First-principles data

DFT-LDA run on Zr4Ti4SiGe3 (space group I4mm) (remark: doubtful: it includes the strain energy of another functional's geometry) finished: energy of mixing from ZrTiSi and ZrTiGe in the P4/nmm structure = -0.077 meV/atom